Simulation summary

PET-OMAD-S (machine-learned potential) predicts that K<sub>2</sub>SCl<sub>6</sub> (Fm-3m) has a shear modulus (Hill average) of 10.19 GPa, a Young's modulus (Hill average) of 25.16 GPa, an elastic constant C11 of 25.90 GPa, an elastic constant C12 of 10.71 GPa, an elastic constant C44 of 12.41 GPa and a Poisson's ratio (Hill average) of 0.234.
PBEsol+D3 predicts that ZnSb<sub>2</sub>S (R3m) has a shear modulus (Hill average) of 18.14 GPa, a Young's modulus (Hill average) of 48.07 GPa, an elastic constant C11 of 89.07 GPa, an elastic constant C12 of 36.90 GPa and an elastic constant C13 of 26.99 GPa.
PET-OMat-S (machine-learned potential) predicts that In<sub>2</sub>Ga<sub>3</sub>BP<sub>6</sub> (Pmm2) has a shear modulus (Hill average) of 43.90 GPa, a Young's modulus (Hill average) of 110.7 GPa, a Poisson's ratio (Hill average) of 0.261, a Vickers hardness (empirical estimate) of 6.628 GPa, a longitudinal speed of sound in a polycrystal of 5.666 km/s and a transverse speed of sound in a polycrystal of 3.223 km/s.
PBEsol predicts that KAgTe (P-6m2) has a shear modulus (Hill average) of 14.65 GPa, a Young's modulus (Hill average) of 37.37 GPa, an elastic constant C11 of 79.41 GPa, an elastic constant C12 of 38.59 GPa and an elastic constant C13 of 7.87 GPa.
PET-MAD-S 1.6 (machine-learned potential) predicts that PbZn<sub>3</sub>TeSe<sub>3</sub> (Pm) has a shear modulus (Hill average) of 15.00 GPa, a Young's modulus (Hill average) of 40.11 GPa, a Poisson's ratio (Hill average) of 0.337, a longitudinal speed of sound in a polycrystal of 3.210 km/s, a transverse speed of sound in a polycrystal of 1.592 km/s and an elastic Debye temperature of 177.5 K.
SevenNet-0 (machine-learned potential) gives CdZn<sub>3</sub>O<sub>4</sub> (Amm2) a shear modulus (Hill average) of 27.07 GPa, a Young's modulus (Hill average) of 75.13 GPa, a Poisson's ratio (Hill average) of 0.388, a longitudinal speed of sound in a polycrystal of 5.186 km/s, a transverse speed of sound in a polycrystal of 2.221 km/s and an elastic Debye temperature of 309.4 K.
PBEsol gives chalcopyrite AgAlSe<sub>2</sub> (I-42d) a shear modulus (Hill average) of 18.29 GPa, a Young's modulus (Hill average) of 49.97 GPa, an elastic constant C11 of 80.55 GPa, an elastic constant C12 of 54.70 GPa, an elastic constant C13 of 54.05 GPa and an elastic constant C33 of 73.02 GPa.
LDA gives BaSrAlNbO<sub>6</sub> (F-43m) a shear modulus (Hill average) of 117.4 GPa, a Young's modulus (Hill average) of 292.4 GPa, a highest zone-centre vibration of the computed cell of 810.6 cm⁻¹, a Poisson's ratio (Hill average) of 0.245, a longitudinal speed of sound in a polycrystal of 7.490 km/s and a transverse speed of sound in a polycrystal of 4.352 km/s.